Computed values

Re on 1L 1T-HfS2 (one adsorbed atom), unreacted on the surface
functional: r2SCAN+rVV10
remark: this method missed its lab check
E_bind vs. free atom (> 0 if bound): 3.85 eV

pristine platinum (111) substrate, surface Pt atom (bonded to H and 9 Pt, and to B of the adsorbate; 0.1 Å above the adsorbate-free surface's top heavy atom; one of 2 alike) beside reacted B2H6 (split into B2H3 (on Pt) and 3 × H (on Pt)), adsorbed at a surface density of 0.94 × 10¹⁴ per cm²
functional: RPBE ΔSCF on r2SCAN+rVV10 geometries
remark: its lab check passed, but had no case like this; other products may be lower
Pt 4f7/2 core-level binding energy relative to E_F (calibrated against one experimental peak): 71.52 eV
platinum 4f7/2 core-electron binding energy shift (ΔCEBE) from the same level in the substrate: 0.45 eV

GaInO4Zn (P2/m), defect pair of a Mg atom occupying a Zn lattice site and a W atom occupying an In lattice site, Ga and Zn ordered in rows, charge +1, spin 1, on the In site with 6 O at a mean 2.19 Å, about C1 symmetry, nucleus: In with 6 O at 2.14 to 2.24 Å, 3.34 Å from the atom with the most spin, mean of 2 alike
functional: r2SCAN on HSE06 geometries
remark: sensitive to the k-mesh; the isotropic part lacks core polarization
A_iso(¹¹⁵In): 305 MHz
anisotropic ¹¹⁵In hyperfine interaction constant b (A∥ = a + 2b): 2.58 MHz

a-GeS2, reaction S-S + HBr → S-Br + H-S of one molecule with one S-S bond, at one 2.06 Å bond picked as typical, with the attacked S bonded to 2 S, and the leaving S to 1 S and 1 Ge at an angle of 96° to the bond
functional: PBE0-D3(BJ) on r2SCAN+rVV10 geometries
remark: barely checked against measurements; a learned potential made the glass; probably about 0.2 eV too low, to judge by coupled cluster on molecules
E_TS (vs. free gas + empty glass): 1.59 eV
activation energy relative to the molecule's lowest-energy state next to the bond: 1.79 eV